Calculated properties

Crystal  Symmetry  Functional  Result
Ga1 Ge1 K1  P63/mmc  DFT (r2SCAN)  density 3.602 g/cm³; mean distance to the nearest neighbour 2.839 Å; lattice constant a 4.219 Å; lattice constant c 10.85 Å; mean distance from the Ge site to its 3 nearest neighbours 2.436 Å
NiAgAl2  Fm-3m  DFT (r2SCAN)  density 6.623 g/cm³; mean distance to the nearest neighbour 2.619 Å; lattice constant a 6.047 Å; mean distance from the Ag site to its 8 nearest neighbours 2.619 Å
Ba4 Cl1 F7  Pm  DFT (r2SCAN)  density 4.821 g/cm³; mean distance to the nearest neighbour 2.621 Å; lattice constant a 6.914 Å; lattice constant b 4.213 Å; lattice constant c 8.487 Å; β of the conventional cell 90.11 °
Al1 Ga3 N1 Sb3  Pmm2  DFT (r2SCAN)  density 5.548 g/cm³; mean distance to the nearest neighbour 2.307 Å; lattice constant a 3.973 Å; lattice constant b 8.272 Å; lattice constant c 5.605 Å; mean distance from the Sb site to its 4 nearest neighbours 2.634 Å
ScSi2TaO8  I-4  DFT (r2SCAN)  density 6.050 g/cm³; mean distance to the nearest neighbour 1.722 Å; lattice constant a 4.662 Å; lattice constant c 10.36 Å; mean distance from the Sc site to its 8 nearest neighbours 2.204 Å
InGa2N2Sb  Imm2  DFT (r2SCAN)  density 5.818 g/cm³; mean distance to the nearest neighbour 2.096 Å; mean distance from Sb to its 4 nearest neighbours 2.955 Å
Al2 Cu4 Hf1 Zn1  P4/mmm  DFT (r2SCAN)  density 8.284 g/cm³; mean distance to the nearest neighbour 2.588 Å; lattice constant a 4.104 Å; lattice constant c 6.571 Å; mean distance from the Hf site to its 12 nearest neighbours 2.778 Å
Ag1 Hf1 Pd2  P4/mmm  DFT-PBEsol  density 12.57 g/cm³; mean distance to the nearest neighbour 2.792 Å; lattice constant a 3.393 Å; lattice constant c 5.727 Å; mean distance from the Ag site to its 8 nearest neighbours 2.798 Å
VMoIrAu  Pmmm  DFT (r2SCAN)  density 15.06 g/cm³; mean distance to the nearest neighbour 2.707 Å; lattice constant a 3.804 Å; lattice constant b 3.852 Å; lattice constant c 4.035 Å; mean distance from the Au site to its 12 nearest neighbours 2.756 Å
Ba2 La4 O1 S7  R3m  DFT (r2SCAN)  density 4.040 g/cm³; mean distance to the nearest neighbour 2.766 Å; lattice constant a 8.386 Å; lattice constant c 21.67 Å; mean distance from O to its 4 nearest neighbours 2.567 Å; mean distance from S to its 4 nearest neighbours 2.926 Å
Mg2 O5 S1 Sc1 W1  P1  DFT (r2SCAN)  density 5.246 g/cm³; mean distance to the nearest neighbour 2.028 Å; lattice constant a 5.255 Å; lattice constant b 5.418 Å; lattice constant c 5.566 Å; mean distance from O to its 4 nearest neighbours 2.145 Å
Ca1 P1 Pt1  P63/mmc  DFT (r2SCAN)  density 7.362 g/cm³; mean distance to the nearest neighbour 2.603 Å; lattice constant a 4.029 Å; lattice constant c 8.542 Å; mean distance from the Pt site to its 3 nearest neighbours 2.326 Å